Calculated properties

Within r2SCAN meta-GGA, a Ge dopant on a Sn site (GeSn) in orthorhombic ordered Sn0.5Si0.5O2 in Cmmm (1 in every 4 substituted) is found to have a calculated width of the largest electronic gap close to EF of 3.223 eV and a calculated energy separation between the highest filled and lowest empty states of 3.223 eV.
Within r2SCAN meta-GGA, the (001) surface of SrZnCl4 in I41/a (3.6 Å film) is found to have a γ_surf of 0.24 J m-2.
Within PET-OMAD-S (machine-learned potential), triclinic CuAuCs2TeSe in P1 is found to have an isotropic shear modulus μ (Hill approximation) of 6.58 GPa, an isotropic Young's modulus in the Voigt–Reuss–Hill (VRH) scheme of 17.10 GPa, an isotropic Poisson ratio (VRH) of 0.300, a longitudinal sound speed in the polycrystalline material of 2.110 km s⁻¹, an aggregate shear-wave velocity VS of 1.128 km s⁻¹ and a θD^el of 110.4 K.
A Sn dopant on an In site (SnIn) in trigonal Al5InSb6 in P3m1 (1 in every 4 substituted) was studied in vdW-DF2 (remark: doubtful: it includes the strain energy of another functional's geometry), where its energy of substitution equals 0.77 eV.
Within HISS, AuCu2In4 in C2/m is found to have a density of states N(E) averaged over approximately EF ± 0.2 eV of 0.310 states/eV per atom.
tetragonal ZrNH in P4/nmm was studied in r2SCAN meta-GGA, where its lattice parameter a equals 3.726 angstrom, its cell length c equals 5.047 angstrom, its calculated density equals 5.037 g/cc, its average nearest-neighbor distance equals 2.212 angstrom and its mean interatomic distance between zirconium and its 8 nearest neighbouring atoms equals 2.260 angstrom.
Co substituting for Fe (next to 8 Fe) in Fe3Ir in Fm-3m (1 in 24) was studied in GGA-PBEsol, where its density of states N(E) averaged over approximately EF ± 0.4 eV equals 0.895 states/eV per atom, its spin polarization ratio near the Fermi energy equals -3.57 %, its net μ_spin per cell equals 69.52 Bohr magnetons and its highest spin moment of any atom equals 2.761 Bohr magnetons.
tetragonal Ti4Eu3BaO10 in I4/mmm was studied in HSE06 hybrid DFT, where its density of states N(E) averaged over approximately EF ± 0.4 eV equals 0.195 states/eV per atom, its spin polarization ratio near the Fermi energy equals 36.47 % and its highest spin moment of any atom equals 6.885 Bohr magnetons.
A neutral S vacancy (site 3 of 3) in NbW3S3Se5 in Pm (24-atom cell, from the pure elements) was studied in PET-MAD-S 1.6 (machine-learned potential) (remark: doubtful: it includes the strain energy of another functional's geometry), where its formation enthalpy equals 3.79 eV.
Within DFT-LDA, a (0001) film of Mg6Ir2Rh (about 8 Å thick (on the ordered crystal's own axes)) is found to have a density of states N(E) averaged over approximately EF ± 0.2 eV of 0.417 states/eV per atom.
Within HSE06 hybrid DFT, the (11-20) surface of GdAl2Si2 in P-3m1 (6.3 Å film) is found to have a density of states N(E) averaged over approximately EF ± 0.2 eV of 0.220 states/eV per atom, a spin polarization ratio near the Fermi energy of 33.58 % and a highest spin moment of any atom of 7.160 Bohr magnetons.
A neutral Si vacancy in Ba2CuGeSi2 in Fmmm (24-atom cell, from the pure elements) was studied in HSE06 hybrid DFT (remark: doubtful: it includes the strain energy of another functional's geometry), where its formation enthalpy equals 2.02 eV.
A Hg dopant on an In site (HgIn) in rhombohedral InZnAuBa in R3m (1 in every 8 substituted) was studied in r2SCAN meta-GGA, where its density of states N(E) averaged over approximately EF ± 0.4 eV equals 0.610 states/eV per atom.
Within r2SCAN meta-GGA, a Sc dopant on an Y site (ScY) in gamma-Y2Si2O7 (1 in every 8 substituted) is found to have a lattice parameter a of 4.695 angstrom, a unit-cell edge length b of 10.77 angstrom, a cell length c of 5.550 angstrom, an average distance from the dopant site to its 6 nearest neighbors of 2.142 angstrom and a change in average atomic volume of -1.701 %.
Ba4Sr2N3H3 in C2/m was studied in PET-OMAD-S (machine-learned potential), where its aggregate shear-wave velocity VS equals 1.984 km s⁻¹ and its θD^el equals 237.0 K.
orthorhombic ordered Hf0.5Zr0.375Ti0.125(010) surface in Pmn2_1 (12.6 Å thick film) was studied in r2SCAN+SOC (remark: doubtful), where its density of states N(E) averaged over approximately EF ± 0.2 eV equals 0.746 states/eV per atom.